Simulation summary

| Formula | Symmetry | Theory | Cell volume per atom [Å³/atom] |
|---|---|---|---|
| Ga2Ge4MoTc2 | I4mm | DFT (PBEsol) | 14.4 |
| FeMnSi3 | Pcc2 | r2SCAN meta-GGA | 12.1 |
| Cs2CeHgI6 | Fm-3m | r2SCAN+U | 50.2 |
| Na2O6TeV | Ima2 | r2SCAN meta-GGA | 12.8 |
| BaCuSn3 | I4mm | r2SCAN meta-GGA | 26.9 |
| CdNaSb | Pnma | DFT (PBE) | 27.8 |
| DyGe2Rh | Immm | r2SCAN meta-GGA | 18.7 |
| Cd3GaSb3 | Cm | r2SCAN+rVV10 | 29.5 |